Simulation summary

crystal	space group	case	functional	remark	result
(211)-oriented fluorite-type magnesium difluoride surface	-	-	DFT-r2SCAN	perhaps lowered by a distortion	surface energy 0.59 J/m2
HfWC2	P63/mmc, no. 194	-	DFT-r2SCAN	-	B0 316 GPa
Mg7Ni4V3O16	P2/m, no. 10	-	DFT-HSE06	-	theoretical E_gap 1.79 eV
Ba3SnSeS3	R3m, no. 160	neutral Se vacancy defect (VSe), Se-rich	DFT-r2SCAN	-	E_form 5.10 eV
Ba2Y2Bi3	R-3m, no. 166	scheme: MBD-FI, parts: layers	HSE06+TS (on r2SCAN+rVV10's structures)	-	exfoliation energy from HSE06 with the Tkatchenko–Scheffler correction 76.9 meV/Å²
MnHf3Ti7WO24	P1, no. 1	-	DFT-HSE06	-	theoretical smallest valence-to-conduction band separation at the same k-point 2.83 eV
Ga3Te2S	C2/m	-	optB86b-vdW	-	ΔEf -0.41 eV per atom
OsGa2	Fddd, no. 70	-	r2SCAN+rVV10	-	theoretical E_gap 0.92 eV
(01-15)-oriented SrPbGaTaO6 surface	R3, no. 146	-	DFT-r2SCAN	-	surface energy 1.05 J/m2
FeGa3O6	P21/m	(100) surface, slab: large	the study of adsorption in HSE06+D4 (starting from r2SCAN's structures)	-	HSE06-D4 adsorption energy of OH 2.28 eV
Fe2VAl	Fm-3m, no. 225	-	DFT-r2SCAN	-	minimum site-exchange energy of two unlike atoms 0.77 eV
WSi2N4	P-6m2, no. 187	neutral N vacancy defect (VN), N-rich	DFT-r2SCAN	-	E_form 4.88 eV
RbSiF5	C2	-	r2SCAN+rVV10	-	volume per atom 17.9 Å^3/atom
Cu6MnHfSb6F42	R-3, no. 148	-	r2SCANh	-	theoretical E_gap 0.82 eV
ScAlTe3	Cmc21	-	DFT-r2SCAN	-	B0 20 GPa
Hf2Sb	Pnnm, no. 58	neutral Hf vacancy defect (VHf), Hf-rich	DFT-r2SCAN	-	E_form 1.68 eV